Within DD-RSH-CAM with spin-orbit coupling, HgTaO3 (P-31m) is found to have a theoretical band-gap energy of 4.3 eV.
Within linear response in r2SCAN, Rb2Au3Te3 (P-62m) is found to have an electron-phonon coupling constant λ (r2SCAN) of 0.27.
Na2LiPd3 (R-3m) was studied in r²SCAN, where its net magnetic moment μ equals 0.0 μ_B/atom.
Within r²SCAN, KNi4As2 (R-3m) is found to have a highest zone-centre vibrational wavenumber excluding the longitudinal-optical (LO) shift of 282 cm-1, a lowest optical phonon frequency of 80 cm-1 and a local-mode frequency of potassium with the rest of the lattice clamped of 114 cm-1.
Within GGA-PBEsol, cubic perovskite BaMoO3 is found to have a heat of formation of -2.5 eV atom⁻¹. When it is measured, the formation enthalpy is -1234 kJ/mol.
Pb2Si5O12 (I-4) was studied in r²SCAN, where its average volume per atom equals 16 Å³ per atom.
Within GGA-PBEsol, Zr5AlPb3 (P63/mcm) is found to have a PBEsol orientation-averaged coefficient of linear thermal expansion α at 300 K in the full quasiharmonic approximation of 10.2 ppm/°C and a proportion of the expansion from γ > 0 modes offset by γ < 0 modes at 300 K in PBEsol of 0.0 %.
Within the Bethe-Salpeter equation (on r2SCAN's bands), arsenolite (As4O6) (Fd-3m) (gap: G0W0) is found to have a lowest singlet exciton binding energy from the Bethe–Salpeter equation of 1.412 eV, a splitting between the lowest singlet and the lowest bright exciton of 185 meV, an energy spacing from the lowest singlet exciton (S1) to the first nondark one of 185 meV, a total oscillator strength f_tot of the first bright exciton of 2.34 per nm³, a f_osc (first bright exciton, optimal polarization) of 2.3 per nm³ and a singlet–triplet energy gap ΔEST of 543.6 meV.